Calculated properties

At the HSE03 level, a (101̄0)-oriented NbCrP surface (space group P6̄2m, No. 189) (5.5 Å thin film) shows a DOS within ~0.2 eV of E_F of 0.428 states/eV per atom, an electron spin polarization in an energy window around E_F of 16.02 % and a max. atomic spin moment m_s of 2.921 μB.
According to r2SCAN, P_N in Ba₃NiN₂O (space group P4/mmm, No. 123) (sublattice concentration 1/8) has a unit cell dimension a of 4.103 Å, a c-axis length of 9.305 Å, a ⟨d_NN⟩ at the dopant site of 2.069 Å and a lattice volume change on a per-atom basis of 4.376 %.
According to r2SCAN, a (001)-oriented MgRhZn surface (space group I4/mmm, No. 139) (13.6 Å thin film) has a mean NN distance of 2.591 Å, a slab thickness between the outermost nuclei of 11.69 Å and a shortest interatomic distance d_min of 2.525 Å.
According to DD-RSH-CAM, zinc-blende SiGe (space group F-43m) has a theoretical largest energy gap near the Fermi level of 1.039 eV and a theoretical energy gap between occupied and unoccupied states of 1.039 eV. Measurements on Si0.5Ge0.5 (alloy, amorphous) find an optical gap of 1.43 eV (film, hydrogenated a-Si,Ge:H, about 50 at.% Ge, magnetron sputtered, Tauc plot).
At the r2SCAN level, the (0001) surface of Pt2AuTe3 (space group P-3m1) (15.3 Å film) shows a DOS within ~0.2 eV of E_F of 0.288 states/eV per atom.
At the LDA level, a (112̄0)-oriented LiAgC₂ surface (space group P6̄m2, No. 187) (5.6 Å thin film) (remark: doubtful: it includes the strain energy of another functional's geometry) shows a surface energy per unit area of 0.35 J m-2.
At the PBEsol level, CrRhNi₆ (space group P6̄m2, No. 187) shows a DOS within ~0.4 eV of E_F of 1.696 states/eV per atom, an electron spin polarization in an energy window around E_F of 14.25 % and a max. atomic spin moment m_s of 1.737 μB.
According to HSE03, the (11-20) surface of Zr2TiVN4 (space group R3m) (7.7 Å film) (remark: doubtful: it includes the strain energy of another functional's geometry) has a surface energy per unit area of 2.39 J m-2.
According to PET-OMat-S (machine-learned potential), HfPb₅O₈ (space group P1, No. 1) (middle pair) (remark: doubtful: the cells may differ in a second way, such as a distortion that only some of them made, so their differences needn't come from the stated change) has a pair binding energy (negative = bound) of 1.905 eV.
At the r2SCAN level, Mn₂Pt₆Ni (space group Fmmm, No. 69) (remark: not the ground state) shows a cell volume per atom of 14.5 Å³ per atom.
According to HSE06, a (101̄0)-oriented NaTl₂CrCl₆ surface (space group P3̄m1, No. 164) (6.0 Å thin film) has an electron affinity of 3.52 eV.
At the PET-MAD-S 1.6+D3(BJ) (machine-learned potential) level, KNaCu2S2 (space group Imm2) shows a cell volume per atom of 19.3 Å³ per atom.